Simulation summary

With PBEsol on HSE06 geometries, we obtain for the N-Ca pair (N_O–Ca_Hf) in monoclinic hafnia (charge -2, spin 1/2, on the O site with 4 Hf at a mean 2.20 Å, about C1 symmetry, nucleus: Hf with 6 O at 2.04 to 2.30 Å and 1 N at 2.14 Å, 2.14 Å from the atom with the most spin) (remark: the isotropic part lacks core polarization) an isotropic hyperfine coupling constant of ¹⁷⁷Hf of -16.7 MHz and a ¹⁷⁷Hf dipolar HFC A_dip (A∥ = A_iso + 2A_dip) of 0.84 MHz.